First-principles data

formula & symmetry & case & functional & result \\
\hline
monoclinic In$_5$CuTe$_8$ & C2 & (101) face & the study of adsorption in HSE06 (starting from r2SCAN's structures) & adsorption energy of CO by HSE06 -0.51 eV \\
monoclinic CdNaRbO$_2$ & C2/c & - & r2SCAN+rVV10 & shear modulus 13 GPa; Young's modulus 37 GPa \\
Bi2GeO5 & Cmc21 & - & r2SCAN & formation energy -1.52 eV per atom \\
rhombohedral YLa$_3$O$_6$ & R$\bar{3}$ & silver interstitial & r2SCAN, against HSE06's band edges & defect's donor level, below the conduction-band bottom 1.22 eV; defect's acceptor level, above the valence-band top 4.17 eV; defect's deepest level, from the nearer band edge 1.22 eV \\